First-principles data

BeZn$_3$Te$_4$ in P$\bar{4}$m2, No. 115; MS2 (remark: doubtful: it includes the strain energy of another functional's geometry); formation energy -0.41 eV/atom
Ba$_2$Mn$_3$O$_5$ in Immm, No. 71; DFT (r2SCAN); formation energy -2.33 eV/atom
InB$_3$P$_4$ in Cm, No. 8; MS1; formation energy 0.03 eV/atom
HoMn$_2$ in Fd$\bar{3}$m, No. 227; DFT (PBEsol); formation energy 0.16 eV/atom
ordered YPt$_2$In$_{0.5}$Ga$_{0.5}$ in P$\bar{3}$m1, No. 164; PET-OMat-S (machine-learned potential); formation energy -1.00 eV/atom
Na2ScRuO6 in Fm-3m; MS0; formation energy -1.83 eV/atom
In$_3$B$_2$AsSb$_4$ in Imm2, No. 44; DFT (r2SCAN); formation energy 0.21 eV/atom
Pu$_4$BiN$_3$ in Pm$\bar{3}$m, No. 221; DFT (r2SCAN); formation energy -0.48 eV/atom
C7H5FO2 in P21; rVV10; formation energy -0.43 eV/atom
ZrAgGe$_2$ in P4/nmm, No. 129; DFT (r2SCAN); formation energy -0.39 eV/atom
Pt$_2$Ni$_3$TiAl$_6$ in Amm2, No. 38; DFT-LDA (remark: doubtful: it includes the strain energy of another functional's geometry); formation energy -0.71 eV/atom
CaBi$_2$SnO$_6$ in R3, No. 146; hybrid DFT (HSE06) (remark: doubtful: it includes the strain energy of another functional's geometry); formation energy -1.71 eV/atom
ordered Ba$_{0.5}$Sr$_{0.5}$ZnSn in P$\bar{3}$m1, No. 164; hybrid DFT (HSE06) (remark: doubtful: it includes the strain energy of another functional's geometry); formation energy -0.59 eV/atom
Au$_2$AlBSe$_4$ in I$\bar{4}$, No. 82; hybrid DFT (HSE06); formation energy -0.30 eV/atom
K4ThSe4 in C2/m; SCAN (remark: doubtful: it includes the strain energy of another functional's geometry); formation energy -1.58 eV/atom
V$_4$Mo$_3$Mn in P4/mmm, No. 123; SevenNet-0 (machine-learned potential); formation energy -0.19 eV/atom